Simulation summary

Compound; Case; Theory; Remark; Dissociation energy at 0 K [eV]
separation of the isolated, weakly bound cluster anion C₂H₅Cl⁻ into CH₂ClCH₂ and H⁻; parent molecule: chloroethane; ωB97M-V//ωB97X-D3(BJ); not checked against measurements; 3.70